Computed values

compound; case; theory; remark; result
Si vacancy defect near the (001) Si/HfSiO4 interface; 0.4 Å into the Si from interface 1, the upper (001) face of Si against HfSiO4, at a site bonded to 2 O + 2 Si; HSE; one site in one model; "net spin moment (charge state -2) 0.00 μB; shortest distance across the vacancy, O-Si (charge state -2) 1.72 Å"
O vacancy with added H near the interface of SiO2 on the polar faces of 4H-SiC; d = 3.1 Å into a-SiO2 from interface 1, 4H-SiC(0001) Si face / a-SiO2; HSE; one site in one model; "net spin moment (charge state +1) 0.00 μB; length of the H atom's shortest bond, to Si (charge state +1) 1.460 Å; intrinsic atomic orbital (IAO) charge of the H atom (charge state +1) -0.18 e"